formula & case & method & remark & result \\
\hline
pristine surface of amorphous InGaZnO₄ & Cl atom (bonded to Zr, and to Ga of the surface) of intact adsorbed ZrCl4, 0.86 nm⁻² coverage & r2SCAN+rVV10 & one small patch, and a learned potential made the glass & bonded Cl–Zr distance 2.46 Å; d(Cl–Ga_surf) 2.59 Å; Δz above the uppermost heavy atom of the adsorbate-free surface 0.4 Å \\
(2×1)-reconstructed Si(100) surface with one Si–OH and one Si–H per dimer, all Si–OH on the same side of the row & Cl atom (bonded to Zr; one of 4 alike) of intact adsorbed ZrCl4, 0.85 nm⁻² coverage & r2SCAN+rVV10 & - & bonded Cl–Zr distance 2.40 Å; Δz above the uppermost heavy atom of the adsorbate-free surface 0.2 Å \\
dried amorphous SiO2, with strained, exposed Si and 1.4 free OH per nm² & Cl atom (bonded to Zr; one of 4 alike) of intact adsorbed ZrCl4, coverage 0.69 per nm² & r2SCAN+rVV10 & one small patch, and a learned potential made the glass; the surface is metastable, as it has a lower form; at best metastable, as a reacted form is lower & bonded Cl–Zr distance 2.39 Å; Δz above the uppermost heavy atom of the adsorbate-free surface 0.8 Å \\
hydroxylated (1̄11) face of monoclinic-phase HfO₂ bearing 2.3 terminal and 2.3 bridging OH groups per square nanometer & Cl atom (bonded to Zr, and to 2 Hf of the surface) of intact adsorbed ZrCl4, 0.76 nm⁻² coverage & r2SCAN+rVV10 & at best metastable, as a reacted form is lower; a bond of the surface opens & bonded Cl–Zr distance 2.67 Å; distance from Cl to the nearest surface Hf atom 2.93 Å; longest Cl–Hf(surf) bond length 3.12 Å; Δz above the uppermost heavy atom of the adsorbate-free surface 0.6 Å \\